DFT results

DFT-HSE06 run on cubic Sc2O3 [Ia-3], Na on Sc's site, on the 8a site with 6 O neighbours at a mean 2.12 Å finished: nearest-neighbour Na–O distance, charge state +2 = 2.14 angstrom, Δr(Na) from the lattice site, q = +2 = 0.71 angstrom, nearest-neighbour Na–O distance, charge state +1 = 2.14 angstrom, Δr(Na) from the lattice site, q = +1 = 0.62 angstrom, nearest-neighbour Na–O distance, charge state 0 = 2.30 angstrom, Δr(Na) from the lattice site, q = 0 = 0.05 angstrom